Computed values

[rMS-RPBEl] YAu₄Sn in P4/mmm, neutral Y vacancy defect (VY), 24-atom cell: density of states within about 0.4 eV of the Fermi level = 0.363 states/eV per atom
[optB88-vdW] KHO(010) in P2₁/c, 5.9 Å film (remark: doubtful: it includes the strain energy of another functional's geometry): surface energy = 0.54 J/m2
[LDA] AgZn₂Ga(110) in P4/mmm, 4.8 Å film: density of states within about 0.2 eV of the Fermi level = 0.303 states/eV per atom
[PET-OMAD-S (machine-learned potential)] YPdBi₂(100) in P4/nmm, 9.2 Å film: surface energy = 0.79 J/m2
[LDA] VMoNbS₆, neutral S vacancy defect (Va_S) (next to 1 Nb and 2 V) in a sheet, 27-atom cell, from the pure elements (remark: doubtful: it includes the strain energy of another functional's geometry): formation energy = 2.03 eV
[BLYP] SrMnSb₂(100) in P4/nmm, 4.4 Å film (remark: not the ground state): density of states within about 0.2 eV of the Fermi level = 0.499 states/eV per atom, spin polarisation near the Fermi level = -34.77 %, largest spin moment on one atom = 3.644 μB
[SG4] W₂MoReS₈ in Imm2 (remark: doubtful: the average over energy may be far from the value at the Fermi level itself, and can even change the other way): density of states within about 0.4 eV of the Fermi level = 0.248 states/eV per atom
[r2SCAN] HfZr₃NbN₅ in I4mm, substitutional F impurity at the N site (FN) (next to 4 Hf, 1 Nb and 1 Zr), 1 in 25: density of states within about 0.4 eV of the Fermi level = 0.296 states/eV per atom
[r2SCAN] Mg₂Au₂Ag₃(001) in C2/m, 12.9 Å film: surface energy = 1.07 J/m2
[PET-OMat-S (machine-learned potential)] Li₄Sr₃Si₂N₆ in C2/m, neutral Si vacancy defect (VSi), 45-atom cell, from the pure elements: formation energy = 9.05 eV
[PBEsol] CaTl2Br4 in C2/m (remark: without LO-TO splitting): highest zone-center phonon frequency = 199 cm-1
[HSE06] BeCdSn₂As₄ in I4̄: lattice constant a = 5.838 Å, lattice constant c = 11.77 Å, density = 5.454 g/cm³, mean distance to the nearest neighbour = 2.418 Å, shortest distance between two atoms = 2.294 Å
[vdW-DF] MgYZn₄ in P6/mmm, substitutional Al impurity at the Mg site (AlMg), 1 in 6 (remark: doubtful: it includes the strain energy of another functional's geometry): substitution energy = 0.09 eV
[MGGAC] MoCrC in P3m1, neutral Cr interstitial, 27-atom cell: density of states within about 0.4 eV of the Fermi level = 0.730 states/eV per atom
[MACE-MPA-0 (machine-learned potential)] BaBi₂O₆ in Fddd: formation energy = -1.51 eV/atom
[HSEsol] GaBr2, (001) film, about 10 Å thick, with Cl for the outermost Br: electron affinity = 3.41 eV